LaNiBi2 [P4/nmm] by MS2 => computed energy band gap 0.00 eV
TiNb4C4 [I4/m] by HSE06 (remark: doubtful: it includes the strain energy of another functional's geometry) => formation energy -0.80 eV/atom